Computed values

Compound; Symmetry; Case; Functional; Result
AsNpTe; No. 129; Sb substitutional on Te, 12.5% Sb doping; DFT-LDA; "DOS within ~0.4 eV of E_F 2.302 states/eV per atom; degree of spin polarisation around E_F 88.28 %; total magnetic moment per cell 27.7 Bohr magnetons; maximum local spin moment 3.321 Bohr magnetons"
CMo₄N₄Ta; No. 156; neutral Mo monovacancy (site 4 of 4), simulation box of 40 atoms; DFT-LDA; DOS within ~0.4 eV of E_F 0.439 states/eV per atom
Ca₂Pt₄Si₃Zn; No. 115; Ga substitutional on Pt (site 2 of 3), 1/16 substitution; DFT (PBEsol); DOS within ~0.4 eV of E_F 0.461 states/eV per atom
Al₇In₆; No. 166; neutral Al monovacancy (6-fold site), simulation box of 26 atoms; r2SCAN meta-GGA; DOS within ~0.4 eV of E_F 0.391 states/eV per atom